{"compound": "monoclinic HfO2", "space_group": "No. 14", "system": "Lu_{Hf}–Ta_{Hf} center, charge 0, atom: Lu with 7 O at 2.14 to 2.31 Å, part of the defect", "method": "r2SCAN", "ground-state Bader charge of Lu [e]": 2.21}